Relaxed structures from a DFT study of Hf(NMe2)4 adsorbed on hydroxylated tetragonal SrTiO3(001), SrO-ended, with 3.3 OH that bridge two Sr and 3.3 lattice OH per nm²

They can include metastable forms and reference structures, such as a clean host or a free molecule. Learned potentials proposed many of the starting structures, and made any amorphous part.

A slab (C8H40HfN4O64Sr24Ti16), relaxed in r2SCAN+rVV10 with the first 52 atoms held:
157
Lattice="11.0046 0 0 0 11.0046 0 0 0 37" pbc="T T F"
H 7.202 3.811 5.001
H 1.052 4.454 5.002
H 1.699 9.312 5
H 6.559 9.95 5.001
O 7.132 3.881 5.954
O 1.125 4.382 5.954
O 1.627 9.383 5.953
O 6.628 9.88 5.954
H 5.689 10.823 6.749
H 8.071 2.937 6.75
H 0.185 5.322 6.752
H 2.567 8.441 6.75
O 5.189 0.32 7.47
O 8.568 2.433 7.471
O 10.689 5.822 7.472
O 3.065 7.939 7.47
Sr 2.659 0.046 7.571
O 10.838 0.168 7.592
O 2.918 2.586 7.591
Sr 0.096 2.71 7.569
Sr 5.461 2.849 7.569
Sr 2.797 5.41 7.571
Sr 8.16 5.549 7.572
O 5.336 5.67 7.591
O 8.421 8.091 7.593
Sr 5.598 8.211 7.57
Sr 10.963 8.352 7.569
Sr 8.299 10.91 7.571
O 6.912 4.096 9.231
O 1.341 4.164 9.23
O 1.41 9.598 9.231
O 6.843 9.667 9.232
Ti 10.989 0.018 9.427
O 6.875 1.38 9.446
Ti 2.769 2.735 9.428
O 9.629 4.127 9.438
Ti 5.487 5.519 9.428
O 1.373 6.882 9.445
Ti 8.273 8.237 9.431
O 4.128 9.629 9.438
Ti 5.491 0.014 9.511
O 1.373 1.379 9.488
Ti 8.268 2.739 9.513
O 4.128 4.127 9.488
Ti 10.993 5.516 9.513
O 6.875 6.882 9.488
Ti 2.765 8.243 9.513
O 9.63 9.63 9.49
O 4.135 1.363 9.721
O 9.615 1.387 9.721
O 4.112 6.889 9.72
O 9.636 6.866 9.723
Sr 2.676 0.041 11.418
Sr 0.031 2.72 11.426
Sr 5.465 2.816 11.431
O 2.603 2.92 11.414
O 8.098 2.904 11.421
O 0.141 5.37 11.421
O 5.683 5.387 11.448
Sr 2.778 5.465 11.441
Sr 5.559 8.199 11.435
Sr 10.954 8.303 11.435
O 2.654 8.415 11.427
O 0.136 10.848 11.414
O 5.627 10.807 11.442
Sr 8.292 10.957 11.448
Sr 8.212 5.556 11.468
O 8.109 8.377 11.487
O 4.126 1.336 13.149
O 9.623 1.379 13.175
O 4.157 6.932 13.179
O 9.671 6.903 13.216
Ti 5.491 0.014 13.336
O 1.368 1.403 13.306
O 4.129 4.132 13.328
O 9.643 4.118 13.32
Ti 2.713 8.236 13.33
Ti 10.962 0.021 13.417
O 6.872 1.375 13.354
Ti 2.732 2.758 13.4
Ti 8.24 2.763 13.36
Ti 10.942 5.484 13.352
O 1.406 6.858 13.367
O 9.621 9.644 13.388
Ti 5.474 5.522 13.452
O 6.928 6.865 13.509
Ti 8.249 8.264 13.495
O 1.423 9.611 13.5
O 1.343 4.158 13.617
O 4.128 9.637 13.601
O 6.85 9.619 13.624
O 6.921 4.101 13.652
Sr 2.693 0.104 15.173
O 2.914 2.592 15.24
Sr 0.007 8.263 15.196
O 0.036 0.099 15.262
O 8.585 2.49 15.333
Sr 0.084 2.666 15.302
Sr 5.412 2.867 15.28
Sr 2.733 5.37 15.326
O 5.261 5.617 15.279
Sr 5.446 8.197 15.281
O 5.517 0.396 15.397
O 10.672 5.724 15.369
O 2.67 7.9 15.43
Sr 8.192 10.978 15.35
Sr 8.07 5.612 15.543
O 8.507 8.216 15.451
H 8.024 2.915 16.075
H 0.162 5.234 16.103
H 3.018 8.538 16.102
H 5.141 10.827 16.096
O 3.929 9.747 16.845
O 7.05 3.696 16.893
O 1.093 4.274 16.902
O 6.747 9.309 17.074
H 0.7 10.098 17.328
H 10.705 0.593 17.437
H 5.794 5.639 17.559
H 6.072 9.753 17.596
H 9.543 1.872 17.796
H 7.178 3.583 17.836
H 5.606 7.396 17.791
N 10.687 8.314 17.801
H 1.739 8.757 17.835
H 3.807 9.688 17.794
H 6.978 1.096 17.884
H 1.012 4.349 17.853
Hf 8.537 8.644 17.922
N 8.778 10.905 17.945
H 1.075 6.736 18.023
C 0.773 9.251 18.014
C 9.87 0.853 18.083
H 10.402 6.238 18.107
N 7.572 6.699 18.137
C 6.121 6.501 18.152
C 0.08 7.04 18.387
H 8.732 4.914 18.517
C 7.611 0.518 18.585
C 8.196 5.723 19.04
H 0.818 9.66 19.036
H 10.242 0.944 19.118
H 6.972 10.79 19.086
H 5.75 6.345 19.176
H 7.921 1.223 19.368
H 0.134 7.075 19.488
H 7.448 5.235 19.676
H 8.912 6.205 19.712
N 8.405 8.764 19.984
H 10.088 10.023 20.091
H 6.697 7.602 20.36
C 9.305 9.618 20.73
C 7.422 8.216 20.888
H 8.779 10.469 21.193
H 6.868 9.017 21.406
H 9.792 9.064 21.549
H 7.882 7.599 21.677

A slab (C8H40HfN4O64Sr24Ti16), relaxed in r2SCAN+rVV10 with the first 52 atoms held:
157
Lattice="11.0046 0 0 0 11.0046 0 0 0 37" pbc="T T F"
H 7.202 3.811 5.001
H 1.052 4.454 5.002
H 1.699 9.312 5
H 6.559 9.95 5.001
O 7.132 3.881 5.954
O 1.125 4.382 5.954
O 1.627 9.383 5.953
O 6.628 9.88 5.954
H 5.689 10.823 6.749
H 8.071 2.937 6.75
H 0.185 5.322 6.752
H 2.567 8.441 6.75
O 5.189 0.32 7.47
O 8.568 2.433 7.471
O 10.689 5.822 7.472
O 3.065 7.939 7.47
Sr 2.659 0.046 7.571
O 10.838 0.168 7.592
O 2.918 2.586 7.591
Sr 0.096 2.71 7.569
Sr 5.461 2.849 7.569
Sr 2.797 5.41 7.571
Sr 8.16 5.549 7.572
O 5.336 5.67 7.591
O 8.421 8.091 7.593
Sr 5.598 8.211 7.57
Sr 10.963 8.352 7.569
Sr 8.299 10.91 7.571
O 6.912 4.096 9.231
O 1.341 4.164 9.23
O 1.41 9.598 9.231
O 6.843 9.667 9.232
Ti 10.989 0.018 9.427
O 6.875 1.38 9.446
Ti 2.769 2.735 9.428
O 9.629 4.127 9.438
Ti 5.487 5.519 9.428
O 1.373 6.882 9.445
Ti 8.273 8.237 9.431
O 4.128 9.629 9.438
Ti 5.491 0.014 9.511
O 1.373 1.379 9.488
Ti 8.268 2.739 9.513
O 4.128 4.127 9.488
Ti 10.993 5.516 9.513
O 6.875 6.882 9.488
Ti 2.765 8.243 9.513
O 9.63 9.63 9.49
O 4.135 1.363 9.721
O 9.615 1.387 9.721
O 4.112 6.889 9.72
O 9.636 6.866 9.723
Sr 2.749 0.046 11.433
Sr 5.489 2.791 11.439
O 2.549 2.88 11.431
O 8.129 2.866 11.415
O 0.164 5.37 11.409
Sr 2.778 5.45 11.429
O 5.652 5.355 11.419
Sr 8.213 5.518 11.433
Sr 5.559 8.224 11.43
Sr 10.966 8.255 11.432
O 2.598 8.433 11.438
O 8.105 8.452 11.423
O 5.629 10.847 11.425
Sr 0.029 2.737 11.462
O 0.165 10.856 11.511
Sr 8.265 10.975 11.459
O 4.109 1.365 13.142
O 9.638 6.897 13.127
O 9.647 1.358 13.239
O 4.104 6.913 13.175
O 6.864 1.41 13.338
O 4.108 4.147 13.31
O 9.589 4.155 13.289
O 6.865 6.886 13.331
Ti 2.754 8.245 13.337
Ti 5.543 0.027 13.371
Ti 8.294 2.724 13.376
Ti 2.772 2.752 13.424
Ti 5.506 5.498 13.408
Ti 10.978 5.465 13.366
O 1.38 6.879 13.405
Ti 8.271 8.232 13.423
O 9.642 9.652 13.441
Ti 0.004 10.98 13.381
O 1.34 1.362 13.504
O 4.123 9.638 13.469
O 1.308 4.147 13.623
O 6.903 4.097 13.609
O 1.396 9.62 13.647
O 6.846 9.69 13.62
Sr 2.793 0.114 15.193
O 2.959 2.674 15.244
O 5.331 5.645 15.245
O 8.352 8.095 15.238
Sr 5.545 8.164 15.244
Sr 10.953 8.25 15.246
O 8.581 2.5 15.333
Sr 5.473 2.894 15.328
Sr 2.809 5.434 15.255
Sr 8.139 5.567 15.302
O 10.633 5.747 15.314
O 5.296 0.396 15.37
O 2.946 7.968 15.443
Sr 8.316 10.794 15.547
Sr 0.219 2.559 15.569
O 10.901 10.952 15.726
H 0.189 5.291 16.049
H 8.071 2.997 16.056
H 5.658 10.793 16.109
H 2.648 8.569 16.161
O 1.149 4.515 16.828
O 7.157 3.921 16.882
O 6.376 9.73 16.891
O 2.139 9.923 17.203
H 9.395 6.788 17.439
H 1.116 6.876 17.379
H 9.049 1.982 17.456
H 2.611 2.9 17.582
H 3.06 1.192 17.686
H 7.446 1.275 17.744
H 8.585 8.345 17.678
H 7.264 3.824 17.83
H 1.052 4.619 17.776
H 6.429 9.837 17.842
N 10.695 8.418 17.85
Hf 0.178 10.581 17.925
C 9.423 7.735 18.013
H 2.638 9.736 18.005
C 8.485 1.348 18.136
C 2.438 1.973 18.137
N 1.035 1.575 18.169
C 0.752 7.487 18.224
N 9.108 0.062 18.319
H 1.61 8.002 18.654
H 10.951 3.329 18.812
H 0.403 6.764 18.975
H 8.39 1.905 19.083
H 9.249 7.431 19.061
H 2.834 2.126 19.153
C 0.335 2.363 19.182
H 7.38 10.419 19.383
C 8.48 10.459 19.482
H 10.489 1.813 19.588
H 8.832 9.449 19.658
N 0.784 10.161 19.922
H 0.992 2.592 20.032
H 2.324 0.586 20.077
H 10.511 8.519 20.294
H 8.681 0.041 20.393
C 1.811 10.846 20.677
C 0.259 9.126 20.79
H 1.054 8.445 21.142
H 2.573 10.138 21.052
H 1.408 0.348 21.571
H 10.805 9.554 21.697

A slab (C8H40HfN4O64Sr24Ti16), relaxed in r2SCAN+rVV10 with the first 52 atoms held:
157
Lattice="11.0046 0 0 0 11.0046 0 0 0 37" pbc="T T F"
H 7.202 3.811 5.001
H 1.052 4.454 5.002
H 1.699 9.312 5
H 6.559 9.95 5.001
O 7.132 3.881 5.954
O 1.125 4.382 5.954
O 1.627 9.383 5.953
O 6.628 9.88 5.954
H 5.689 10.823 6.749
H 8.071 2.937 6.75
H 0.185 5.322 6.752
H 2.567 8.441 6.75
O 5.189 0.32 7.47
O 8.568 2.433 7.471
O 10.689 5.822 7.472
O 3.065 7.939 7.47
Sr 2.659 0.046 7.571
O 10.838 0.168 7.592
O 2.918 2.586 7.591
Sr 0.096 2.71 7.569
Sr 5.461 2.849 7.569
Sr 2.797 5.41 7.571
Sr 8.16 5.549 7.572
O 5.336 5.67 7.591
O 8.421 8.091 7.593
Sr 5.598 8.211 7.57
Sr 10.963 8.352 7.569
Sr 8.299 10.91 7.571
O 6.912 4.096 9.231
O 1.341 4.164 9.23
O 1.41 9.598 9.231
O 6.843 9.667 9.232
Ti 10.989 0.018 9.427
O 6.875 1.38 9.446
Ti 2.769 2.735 9.428
O 9.629 4.127 9.438
Ti 5.487 5.519 9.428
O 1.373 6.882 9.445
Ti 8.273 8.237 9.431
O 4.128 9.629 9.438
Ti 5.491 0.014 9.511
O 1.373 1.379 9.488
Ti 8.268 2.739 9.513
O 4.128 4.127 9.488
Ti 10.993 5.516 9.513
O 6.875 6.882 9.488
Ti 2.765 8.243 9.513
O 9.63 9.63 9.49
O 4.135 1.363 9.721
O 9.615 1.387 9.721
O 4.112 6.889 9.72
O 9.636 6.866 9.723
Sr 2.696 0.049 11.435
Sr 0.046 2.72 11.427
Sr 5.47 2.803 11.432
O 2.593 2.898 11.432
O 8.125 2.928 11.416
O 0.129 5.347 11.429
Sr 2.78 5.45 11.441
O 5.658 5.353 11.428
Sr 8.208 5.55 11.44
Sr 5.559 8.207 11.428
Sr 10.954 8.305 11.444
O 2.644 8.45 11.444
O 8.108 8.397 11.438
O 0.16 10.842 11.435
O 5.61 10.821 11.436
Sr 8.287 10.948 11.434
O 9.644 1.402 13.132
O 4.158 1.371 13.168
O 4.152 6.934 13.162
O 9.647 6.89 13.198
O 6.913 1.362 13.328
Ti 8.243 2.734 13.335
O 4.11 4.14 13.342
O 1.389 6.874 13.323
Ti 5.486 10.99 13.344
Ti 10.97 0.024 13.435
O 1.392 1.367 13.38
Ti 2.769 2.73 13.432
O 9.628 4.153 13.425
Ti 5.472 5.518 13.42
Ti 10.971 5.508 13.353
O 6.901 6.846 13.389
Ti 2.717 8.222 13.356
O 9.617 9.64 13.388
Ti 8.236 8.253 13.457
O 6.908 4.081 13.612
O 1.335 4.156 13.64
O 1.403 9.59 13.642
O 6.831 9.624 13.576
O 4.12 9.678 13.61
Sr 2.658 0.062 15.305
O 10.85 0.164 15.28
O 8.562 2.447 15.337
O 2.944 2.591 15.277
Sr 0.073 2.69 15.285
Sr 5.472 2.89 15.299
O 5.32 5.601 15.26
Sr 8.167 5.575 15.288
Sr 5.473 8.105 15.348
O 8.341 8.164 15.324
Sr 10.951 8.391 15.322
Sr 8.228 10.947 15.288
O 5.62 0.402 15.398
Sr 2.758 5.326 15.352
O 10.728 5.863 15.398
O 2.902 7.81 15.377
H 8.065 2.95 16.069
H 0.166 5.326 16.128
H 2.537 8.333 16.133
H 5.214 10.832 16.082
O 7.175 3.86 16.876
O 1.049 4.316 16.923
O 1.72 9.43 16.992
O 4.519 9.735 17.091
H 3.571 9.602 17.304
H 8.574 1.408 17.604
H 4.607 5.927 17.557
H 9.743 10.312 17.56
H 4.576 1.196 17.717
H 7.268 3.764 17.825
H 6.99 5.897 17.842
H 8.859 8.794 17.825
H 1.017 4.355 17.881
H 3.676 7.402 17.948
H 1.469 9.501 17.916
N 7.667 10.519 18
H 6.907 1.476 18.191
C 4.532 6.789 18.244
N 5.759 7.567 18.234
C 8.945 9.83 18.159
C 7.849 0.934 18.289
H 3.016 1.047 18.543
C 6.871 6.698 18.586
C 4.105 1.177 18.706
H 7.804 7.261 18.661
Hf 5.886 9.638 18.753
H 4.233 2.178 19.149
H 4.311 6.372 19.241
H 9.301 9.841 19.2
H 8.238 1.112 19.304
N 4.679 0.147 19.542
H 6.725 6.192 19.554
N 6.471 9.071 20.652
H 7.513 10.893 20.828
H 3.015 0.149 20.856
C 4.115 0.236 20.872
H 5.411 7.285 20.929
H 4.344 1.202 21.351
C 7.238 10.022 21.429
C 6.044 7.976 21.487
H 4.503 10.445 21.506
H 8.168 9.576 21.816
H 6.895 7.405 21.892
H 6.677 10.399 22.3
H 5.464 8.33 22.356

A slab (C8H40HfN4O64Sr24Ti16), relaxed in r2SCAN+rVV10 with the first 52 atoms held:
157
Lattice="11.0046 0 0 0 11.0046 0 0 0 37" pbc="T T F"
H 7.202 3.811 5.001
H 1.052 4.454 5.002
H 1.699 9.312 5
H 6.559 9.95 5.001
O 7.132 3.881 5.954
O 1.125 4.382 5.954
O 1.627 9.383 5.953
O 6.628 9.88 5.954
H 5.689 10.823 6.749
H 8.071 2.937 6.75
H 0.185 5.322 6.752
H 2.567 8.441 6.75
O 5.189 0.32 7.47
O 8.568 2.433 7.471
O 10.689 5.822 7.472
O 3.065 7.939 7.47
Sr 2.659 0.046 7.571
O 10.838 0.168 7.592
O 2.918 2.586 7.591
Sr 0.096 2.71 7.569
Sr 5.461 2.849 7.569
Sr 2.797 5.41 7.571
Sr 8.16 5.549 7.572
O 5.336 5.67 7.591
O 8.421 8.091 7.593
Sr 5.598 8.211 7.57
Sr 10.963 8.352 7.569
Sr 8.299 10.91 7.571
O 6.912 4.096 9.231
O 1.341 4.164 9.23
O 1.41 9.598 9.231
O 6.843 9.667 9.232
Ti 10.989 0.018 9.427
O 6.875 1.38 9.446
Ti 2.769 2.735 9.428
O 9.629 4.127 9.438
Ti 5.487 5.519 9.428
O 1.373 6.882 9.445
Ti 8.273 8.237 9.431
O 4.128 9.629 9.438
Ti 5.491 0.014 9.511
O 1.373 1.379 9.488
Ti 8.268 2.739 9.513
O 4.128 4.127 9.488
Ti 10.993 5.516 9.513
O 6.875 6.882 9.488
Ti 2.765 8.243 9.513
O 9.63 9.63 9.49
O 4.135 1.363 9.721
O 9.615 1.387 9.721
O 4.112 6.889 9.72
O 9.636 6.866 9.723
Sr 2.691 0.03 11.426
Sr 0.038 2.726 11.43
Sr 5.478 2.821 11.437
O 2.606 2.915 11.413
O 8.1 2.891 11.412
O 0.117 5.379 11.409
Sr 2.775 5.464 11.441
Sr 5.51 8.196 11.441
Sr 10.986 8.292 11.447
O 2.65 8.411 11.417
O 0.13 10.83 11.413
O 5.642 10.8 11.443
Sr 8.305 11.002 11.446
O 5.692 5.399 11.452
Sr 8.217 5.526 11.47
O 8.079 8.395 11.528
O 4.143 1.343 13.155
O 9.64 1.375 13.181
O 4.135 6.909 13.175
Ti 5.524 0.019 13.34
O 1.386 1.383 13.304
O 6.892 1.368 13.341
O 4.131 4.127 13.329
O 9.635 4.122 13.281
O 1.372 6.852 13.309
O 9.629 6.92 13.261
Ti 2.706 8.235 13.347
Ti 10.999 0.017 13.417
Ti 2.756 2.742 13.396
Ti 8.266 2.783 13.374
Ti 10.967 5.493 13.354
Ti 8.242 8.275 13.415
O 9.601 9.638 13.425
Ti 5.474 5.523 13.468
O 1.398 9.586 13.503
O 6.918 4.1 13.644
O 1.334 4.151 13.593
O 6.907 6.899 13.553
O 4.109 9.618 13.553
O 6.837 9.633 13.694
Sr 2.768 0.088 15.238
O 2.901 2.603 15.238
O 0.045 0.069 15.254
O 8.616 2.509 15.326
Sr 0.121 2.643 15.301
Sr 5.413 2.874 15.298
Sr 2.732 5.356 15.325
O 5.247 5.616 15.29
O 10.702 5.701 15.319
Sr 5.374 8.19 15.286
Sr 10.993 8.312 15.303
Sr 8.312 11 15.307
O 5.367 0.405 15.379
O 2.639 7.865 15.375
Sr 8.088 5.632 15.554
O 8.515 8.288 15.678
H 8.041 2.938 16.073
H 0.189 5.196 16.055
H 2.944 8.496 16.122
H 5.65 10.777 16.064
O 7.069 3.687 16.844
O 1.081 4.292 16.89
O 3.621 9.548 16.944
O 6.571 9.521 16.983
H 10.523 6.378 17.413
H 1.108 7.164 17.53
H 0.029 0.042 17.593
H 10.157 1.591 17.556
H 5.755 7.221 17.686
H 5.932 9.772 17.66
H 7.222 3.705 17.79
H 0.953 4.379 17.836
Hf 8.369 8.68 17.817
H 3.466 9.393 17.877
N 8.946 10.889 17.871
C 10.201 0.585 18.031
H 5.884 5.498 18.048
N 7.75 6.533 18.032
C 0.119 7.041 18.028
H 8.055 1.78 18.199
H 6.93 0.424 18.314
C 6.307 6.486 18.281
N 10.453 8.295 18.263
C 7.954 0.733 18.528
H 1.231 9.339 18.803
H 9.403 5.592 18.981
H 0.349 6.508 18.965
H 10.434 0.806 19.087
C 8.337 5.764 19.12
H 7.864 4.772 19.226
C 0.26 9.025 19.226
H 5.326 9.121 19.226
H 6.078 6.731 19.328
H 8.066 0.734 19.623
H 10.758 9.91 19.595
N 7.386 8.983 19.666
C 6.039 9.325 20.032
H 8.196 6.262 20.095
H 0.489 8.388 20.094
H 5.926 10.389 20.318
H 9.233 8.69 20.636
C 8.228 9.059 20.842
H 5.686 8.738 20.896
H 8.324 10.088 21.236
H 7.827 8.446 21.666
